Formula  Case  Method  Remark  Cartesian force constant between the bond's two atoms (along the bond) [eV/Å²]
hydroxylated β-Ga2O3(010) bearing 5.8 terminal OH and 5.8 μ-OH per nm²  band of the O-H stretch of hydrogen-bonded OH bonded to two Ga (the 4th highest in wavenumber of 4 such; 2 modes per cell), 1.4 nm² per periodic cell  r2SCAN+rVV10  noisy force constants  30.8